Simulation summary

With r2SCAN meta-GGA, we obtain for substitutional Ti on the Si site (Ti_Si) in alpha-Si3N4 (on the 6c site with 4 N neighbours at a mean 1.74 Å) a distance from the Ti atom to its nearest neighbour, N (charge 0) of 1.89 Å, a displacement of the Ti atom from the lattice site (charge 0) of 0.09 Å, a distance from the Ti atom to its nearest neighbour, N (charge -1) of 1.93 Å, a displacement of the Ti atom from the lattice site (charge -1) of 0.15 Å, a distance from the Ti atom to its nearest neighbour, N (charge -2) of 1.99 Å and a displacement of the Ti atom from the lattice site (charge -2) of 0.32 Å.
With DD-RSH-CAM, we obtain for Ti on Al's site in Al7BN8 (Cm) (an ordered alloy, on the 4b site with 4 N neighbours at a mean 1.90 Å) a distance from the Ti atom to its nearest neighbour, N (charge +1) of 1.87 Å, a displacement of the Ti atom from the lattice site (charge +1) of 0.07 Å, a distance from the Ti atom to its nearest neighbour, N (charge 0) of 1.96 Å, a displacement of the Ti atom from the lattice site (charge 0) of 0.08 Å, a distance from the Ti atom to its nearest neighbour, N (charge -1) of 2.01 Å and a displacement of the Ti atom from the lattice site (charge -1) of 0.24 Å.